First-principles data

compound, case, method, remark, result
hydroxylated (0001) slab of wurtzite ZnO (bridging OH: 5.6 nm⁻²), "surface Zn atom (bonded to 3 O, and to Cl of the adsorbate; 1.4 Å below the adsorbate-free surface's top heavy atom) beside intact adsorbed MoO2Cl2, coverage 0.92 × 10¹⁴ cm⁻²", r2SCAN ΔSCF on r2SCAN+rVV10 geometries, "its lab check passed, but had no case like this; the slab has an unscreened polarization field; partly dissociated, with a bond stretched by over 18%; the slab's own field lowers the top's lines by roughly 0.2 eV against the substrate's; its calibration, in a metal, may not carry over; a bond of the surface opens", binding energy Eb of the zinc 2p3/2 level with respect to the vacuum level of the surface without adsorbates (calibrated to one measured line) 1024.78 eV
clean amorphous InGaZnO₄, "Zn atom (bonded to 2 C, and to O and Zn of the surface) of intact adsorbed ZnMe2, coverage 0.86 × 10¹⁴ cm⁻²", HSE06 ΔSCF on r2SCAN+rVV10 geometries, "its lab check passed, but had no case like this; one small patch, and a learned potential made the glass; its calibration, in a metal, may not carry over; at best metastable, as a reacted form is lower", binding energy Eb of the zinc 2p3/2 level with respect to the vacuum level of the surface without adsorbates (calibrated to one measured line) 1028.13 eV
clean (110) surface of RuAl, "Zn atom (in C2H5Zn; bonded to C, and to 2 Ru of the surface) of reacted ZnEt2 (split into C2H5Zn (on Ru) and C2H5 (on Ru)), coverage 1.00 × 10¹⁴ cm⁻²", PBEsol ΔSCF on r2SCAN+rVV10 geometries, "its lab check passed, but had no case like this; its calibration, in a metal, may not carry over; other products may be lower", Zn 2p3/2 core-level binding energy relative to EF (calibrated against one experimental peak) 1020.87 eV
clean (110) surface of NiAl, "Zn atom (bonded to 2 C, and to 2 Al of the surface) of intact adsorbed ZnMe2, coverage 1.08 × 10¹⁴ cm⁻²", PBEsol ΔSCF on r2SCAN+rVV10 geometries, "its lab check passed, but had no case like this; its calibration, in a metal, may not carry over; at best metastable, as a reacted form is lower", Zn 2p3/2 core-level binding energy relative to EF (calibrated against one experimental peak) 1021.23 eV
clean W(110), "Zn atom (in C2H5Zn; bonded to C, and to 3 W of the surface) of reacted ZnEt2 (split into C2H5Zn (on W) and C2H5 (on W)), coverage 0.88 × 10¹⁴ cm⁻²", RPBE ΔSCF on r2SCAN+rVV10 geometries, "its lab check passed, but had no case like this; its calibration, in a metal, may not carry over; other products may be lower", Zn 2p3/2 core-level binding energy relative to EF (calibrated against one experimental peak) 1020.99 eV
amorphous HfO2 on amorphous InGa3Zn2O8, mean line of the regular Zn atoms inside the amorphous InGa3Zn2O8 in a stack, PBEsol ΔSCF on HSE06 geometries, one small model of the interface, "EB(Zn 2p3/2) with respect to the VBM of a-InGa₃Zn₂O₈, calibrated with a single experimental peak 1019.91 eV"
clean (110) surface of GaAs, "Zn atom (in C2H5Zn; bonded to C, and to As of the surface) of reacted ZnEt2 (split into C2H5Zn (on As) and C2H5 (on Ga)), coverage 0.74 × 10¹⁴ cm⁻²", HSE06 ΔSCF on r2SCAN+rVV10 geometries, "its lab check passed, but had no case like this; its calibration, in a metal, may not carry over; other products may be lower", binding energy Eb of the zinc 2p3/2 level with respect to the vacuum level of the surface without adsorbates (calibrated to one measured line) 1027.40 eV
"Mo(110), with half a layer of O in threefold hollows (2×1)", "Zn atom (in C2H5Zn; bonded to C, and to 3 Mo of the surface) of reacted ZnEt2 (split into C2H5Zn (on Mo) and C2H5 (on Mo)), coverage 0.89 per nm²", RPBE ΔSCF on r2SCAN+rVV10 geometries, "its lab check passed, but had no case like this; its calibration, in a metal, may not carry over; other products may be lower", Zn 2p3/2 core-level binding energy relative to EF (calibrated against one experimental peak) 1021.39 eV
"zinc-blende ZnS(110), with one H2S for each top Zn, a third of them split into SH and H", surface Zn atom (bonded to 4 S; 3.9 Å below the surface's top heavy atom; one of 3 alike), HSE06 ΔSCF on r2SCAN+rVV10 geometries, "its lab check passed, but had no case like this; the surface is metastable, as it has a lower form; its calibration, in a metal, may not carry over", zinc 2p3/2 ionisation energy referred to the vacuum level and calibrated against one measured line 1026.55 eV